Computed values

Task: estimate the HSE06+D3 result for a nanosheet of Sc$_2$BiSbTe$_6$ [Pm] (number of layers: 2).
Answer: computed bandgap 0.3 eV